| Crystal | System | Theory | Remark | Result |
|---|---|---|---|---|
| amorphous In-Ga-Zn oxide (In:Ga:Zn = 1:1:2) | In atom (with a share of the trapped electrons; neighbours O at 2.16, 2.17, 2.19, 2.20 and 2.61 Å; nearest metal In at 2.96 Å; 3.96 Å from the defect) at an O vacancy holding one H (charge -1; as H on metal; the missing O was bonded to 1 In, 1 Ga and 2 Zn; nearest metals Zn at 1.9 Å, Zn at 1.9 Å, In at 2.5 Å, Ga at 2.9 Å and In at 3.4 Å) | LAK ΔSCF on r2SCAN geometries | not checked against measurements; a learned potential made the glass; it may ionize in a larger cell; metals trap two of the electrons, and in HSE06 such forms are almost never as stable as charge +1; includes a lasting rearrangement of the glass; without the cell's charged background, about 0.2 eV higher per unit of positive charge | In 3d XPS binding energy shift vs. the mean over In atoms in the defect-free film -0.01 eV |
| amorphous In-Ga-Zn oxide (In:Ga:Zn = 4:1:1) | In atom (with a share of the trapped electrons; neighbours O at 2.16, 2.23, 2.37 and 2.38 Å; nearest metal In at 2.97 Å; 3.39 Å from the defect) at interstitial H (charge -1; as a hydroxyl; nearest metals In at 2.4 Å, Zn at 2.6 Å, In at 2.8 Å, In at 2.8 Å and In at 3.1 Å) | LAK ΔSCF on r2SCAN geometries | not checked against measurements; a learned potential made the glass; metals trap two of the electrons, and in HSE06 such forms are almost never as stable as charge +1; includes a lasting rearrangement of the glass; without the cell's charged background, about 0.2 eV higher per unit of positive charge | In 3d XPS binding energy shift vs. the mean over In atoms in the defect-free film -0.27 eV |
| a-InGaZnO4 at a low density of 5.24 g/cm³ | In atom (with a share of the trapped electrons; neighbours O at 2.10, 2.14, 2.16 and 2.55 Å; nearest metal Ga at 2.70 Å; 3.01 Å from the defect) at interstitial H (charge -1; as a hydroxyl; nearest metals Zn at 2.4 Å, Zn at 2.4 Å, Ga at 2.7 Å, In at 3.0 Å and Zn at 3.4 Å) | r2SCAN ΔSCF | not checked against measurements; a learned potential made the glass; metals trap two of the electrons, and in HSE06 such forms are almost never as stable as charge +1; includes a lasting rearrangement of the glass; without the cell's charged background, about 0.2 eV higher per unit of positive charge | In 3d XPS binding energy shift vs. the mean over In atoms in the defect-free film -0.83 eV |
| In2O3 with an amorphous structure | In atom (neighbours O at 2.04, 2.08, 2.19, 2.19 and 2.33 Å; nearest metal In at 3.17 Å; 2.91 Å from the defect) at interstitial H (charge +1; as a hydroxyl; nearest metals In at 2.6 Å, In at 2.8 Å, In at 2.9 Å, In at 3.2 Å and In at 3.3 Å) | HSE06 ΔSCF on r2SCAN geometries | not checked against measurements; a learned potential made the glass; without the cell's charged background, about 0.2 eV higher per unit of positive charge | In 3d XPS binding energy shift vs. the mean over In atoms in the defect-free film 0.07 eV |
| amorphous mixed oxide of indium, gallium and zinc in the atomic proportions 1:2:1 | In atom (neighbours O at 2.07, 2.09, 2.14, 2.18 and 2.28 Å; nearest metal Ga at 2.88 Å; 2.44 Å from the defect) at interstitial H (charge +1; as a hydroxyl; nearest metals Zn at 2.4 Å, Ga at 2.4 Å, In at 2.4 Å, Ga at 2.8 Å and In at 2.8 Å) | r2SCAN ΔSCF | not checked against measurements; a learned potential made the glass; without the cell's charged background, about 0.2 eV higher per unit of positive charge | In 3d XPS binding energy shift vs. the mean over In atoms in the defect-free film 0.42 eV |
| amorphous mixed oxide of indium, gallium and zinc in the atomic proportions 2:1:2 | In atom (neighbours O at 2.12, 2.13, 2.16, 2.22, 2.24 and 2.35 Å; nearest metal Ga at 3.14 Å), defect-free, quenched sample 2 | r2SCAN ΔSCF | not checked against measurements; a learned potential made the glass | In 3d XPS binding energy shift vs. the mean over In atoms in the defect-free film 0.09 eV |
| amorphous mixed oxide of indium, gallium and zinc in the atomic proportions 2:2:1 | In atom (neighbours O at 2.10, 2.14, 2.15 and 2.18 Å; H at 1.98 Å; nearest metal Ga at 3.21 Å; 1.98 Å from the defect) at interstitial H (charge -1; as H on metal; nearest metals In at 2.0 Å, Ga at 2.1 Å, In at 2.2 Å, Ga at 2.6 Å and Ga at 3.0 Å) | LAK ΔSCF on r2SCAN geometries | not checked against measurements; a learned potential made the glass; usually not the lowest form at this charge; without the cell's charged background, about 0.2 eV higher per unit of positive charge | In 3d XPS binding energy shift vs. the mean over In atoms in the defect-free film -0.21 eV |
| a-Al2O3/a-In3GaZn2O8 stack | In atom (bonded to 5 O at 2.10 to 2.25 Å; 0.7 Å into the amorphous In3GaZn2O8 from the interface) in a stack | HSE06 ΔSCF | atoms' shifts narrowly missed their lab check; one small model of the interface | In 3d XPS peak shift towards higher binding energy from the average position inside the amorphous In3GaZn2O8 0.66 eV |